DFT results

Mn5CrO8 (C2/m, No. 12) by r²SCAN+U -> distance to the next valence band of its spin 0.01 eV
Mg2ZnNiO4 (P2/m, No. 10) by r²SCAN+U -> distance to the next valence band of its spin 0.00 eV
CdCoP2O7 (P1, No. 1) by r²SCAN+U -> distance to the next valence band of its spin 0.08 eV
KOsBr6 (C2/c) by r²SCAN+rVV10 -> distance to the next valence band of its spin 0.00 eV
RbGdTeS (R3m, No. 160) by r²SCAN+rVV10 -> distance to the next valence band of its spin 0.00 eV
MnIn2F8 (C2/m) by r²SCAN+U -> distance to the next valence band of its spin 0.52 eV
Ni(BF4)2 (C2/c) by r²SCAN+U+rVV10 -> distance to the next valence band of its spin 0.00 eV, distance to the valence top of the other spin 0.11 eV
Cd4MnSeS4 (I-4) by r²SCAN+rVV10 -> distance to the next valence band of its spin 0.00 eV
CuFe2(PO4)3 (R-3c, No. 167) by r²SCAN+U -> distance to the next valence band of its spin 0.00 eV
RbK2PuI6 (R3) by r²SCAN+rVV10 -> distance to the next valence band of its spin 0.19 eV, distance to the valence top of the other spin 1.05 eV
Li4ZnNpO6 (C2, No. 5) by r²SCAN -> distance to the next valence band of its spin 0.47 eV, distance to the valence top of the other spin 0.41 eV
Cs2NiVSe4 (C2/c, No. 15) by r²SCAN+rVV10 -> distance to the next valence band of its spin 0.21 eV